Calculated properties

crystal; system; method; remark; result
second intermediate in the aqueous cleavage of the P-O bond of PO(OH)2-OPO(OH)2 (a cluster model of phosphosilicate glass) by HF with H3O⁺; "3 further explicit waters, etchant at 1 mol/L, its parts already together, associative path; at this point: adduct"; ωB97M-V/SMD//B3LYP-D4; -; "P(central)–O(leaving) Wiberg index 0.57; IAO atomic charge at the P centre 2.29 e; IAO-derived partial atomic charge on the O being displaced -0.95 e; Wiberg index of the P–F bond just formed 0.52"
the second transition state in the aqueous cleavage of the P-O bond of PO(OH)2-OPO(OH)2 (a cluster model of phosphosilicate glass) by F⁻; "3 further explicit waters, etchant at 1 mol/L, associative path; at this point: P-O breaks and 2 H transfers"; ωB97M-V/SMD//B3LYP-D4; -; "P(central)–O(leaving) Wiberg index 0.26; IAO atomic charge at the P centre 2.27 e; IAO-derived partial atomic charge on the O being displaced -1.05 e"
second transition state in the aqueous cleavage of the P-O bond of PO(OH)2-OPO(OH)2 (a cluster model of phosphosilicate glass) by HF with H3O⁺; "3 further explicit waters, etchant at 1 mol/L, its parts already together, associative path; at this point: H transfer"; ωB97M-V/SMD//B3LYP-D4; -; "P(central)–O(leaving) Wiberg index 0.50; IAO atomic charge at the P centre 2.28 e; IAO-derived partial atomic charge on the O being displaced -0.96 e"
first transition state in the aqueous cleavage of the P-O bond of [PH(O)2-OPH(O)2]²⁻ by water; "3 further explicit waters, in pure water, associative path; at this point: P-O forms and 2 H transfers"; ωB97M-V/SMD//B3LYP-D4; continuum solvation is poor at so high a charge; "P(central)–O(leaving) Wiberg index 0.60; IAO atomic charge at the P centre 1.93 e; IAO-derived partial atomic charge on the O being displaced -0.98 e; bond order (Wiberg) of the nascent P–O bond 0.25"
first transition state in the aqueous cleavage of the P-O bond of PO(OH)2-OPO(OH)2 (a cluster model of phosphosilicate glass) by acid hydrolysis with H3O⁺; "3 further explicit waters, etchant at 1 mol/L, associative path; at this point: P-O forms and H transfer"; ωB97M-V/SMD//B3LYP-D4; -; "P(central)–O(leaving) Wiberg index 0.68; IAO atomic charge at the P centre 2.27 e; IAO-derived partial atomic charge on the O being displaced -0.94 e; bond order (Wiberg) of the nascent P–O bond 0.26"
the first intermediate in the aqueous cleavage of the P-O bond of PO(OH)2-OSi(OH)3 (a cluster model of phosphosilicate glass) by HF with H3O⁺; "3 further explicit waters, etchant at 1 mol/L, its parts already together, associative path; at this point: adduct"; ωB97M-V/SMD//B3LYP-D4; -; "P(central)–O(leaving) Wiberg index 0.64; IAO atomic charge at the P centre 2.28 e; IAO-derived partial atomic charge on the O being displaced -1.00 e; Wiberg index of the P–F bond just formed 0.49"
third transition state in the aqueous cleavage of the P-O bond of PH(O)(OCH2CH3)-OCH2CH3 by acid hydrolysis with H3O⁺; "3 further explicit waters, etchant at 1 mol/L, associative path; at this point: P-O breaks and H transfer"; ωB97M-V/SMD//B3LYP-D4; -; "P(central)–O(leaving) Wiberg index 0.44; IAO atomic charge at the P centre 1.94 e; IAO-derived partial atomic charge on the O being displaced -0.64 e"
the second intermediate in the aqueous cleavage of the P-O bond of PH(O)(OCH2CH3)-OCH2CH3 by acid hydrolysis with H3O⁺; "3 further explicit waters, etchant at 1 mol/L, associative path; at this point: adduct"; ωB97M-V/SMD//B3LYP-D4; -; "P(central)–O(leaving) Wiberg index 0.53; IAO atomic charge at the P centre 1.94 e; IAO-derived partial atomic charge on the O being displaced -0.69 e"
the transition state in the aqueous cleavage of the P-O bond of [PH(O)(OH)-OPH(O)2]⁻ by water; "3 further explicit waters, in pure water, direct path with no adduct; at this point: P-O forms, P-O breaks and H transfer"; ωB97M-V/SMD//B3LYP-D4; -; "P(central)–O(leaving) Wiberg index 0.24; IAO atomic charge at the P centre 1.90 e; IAO-derived partial atomic charge on the O being displaced -1.06 e; bond order (Wiberg) of the nascent P–O bond 0.37"
first transition state in the aqueous cleavage of the P-O bond of PH(O)(OCH2CH3)-OCH2CH3 by OH⁻; "3 further explicit waters, etchant at 1 mol/L, associative path; at this point: P-O forms"; ωB97M-V/SMD//B3LYP-D4; -; "P(central)–O(leaving) Wiberg index 0.76; IAO atomic charge at the P centre 1.92 e; IAO-derived partial atomic charge on the O being displaced -0.71 e; bond order (Wiberg) of the nascent P–O bond 0.25"